First-principles data

r2SCAN+rVV10 predicts that a bilayer of PtSSe (Se-Pt-S from the bottom) on H-MoTe2 midway between AbA BcA and AbA CaB stacking (sites lettered from the bottom, anions in capitals, strained to a common lattice) (remark: not checked against measurements) has an E − E(AbA BcA) of 19.96 meV per unit cell, a van der Waals gap (distance between facing atomic planes) of 3.474 angstrom and an electrostatic potential difference (vacuum above minus vacuum below) of -842.5 mV.